Simulation summary

Within LDA, ordered Hf0.75Zr0.25H2 (I4/mmm) is found to have a density of states within about 0.4 eV of the Fermi level of 0.191 states/eV per atom and an energy of mixing from ZrH2 and HfH2 in the I4/mmm structure of -1.471 meV/atom. TiSnS4 (I-4) was studied in PBEsol, where its calculated band gap equals 0.88 eV. Within LDA, VP2 (C2/m) is found to have a density of states within about 0.2 eV of the Fermi level of 0.166 states/eV per atom. Ra2AsI (R-3m) was studied in PBEsol, where its shear modulus (Hill average) equals 12.82 GPa, its Young's modulus (Hill average) equals 32.81 GPa, its elastic constant C11 equals 44.47 GPa, its elastic constant C12 equals 14.58 GPa and its elastic constant C13 equals 17.95 GPa.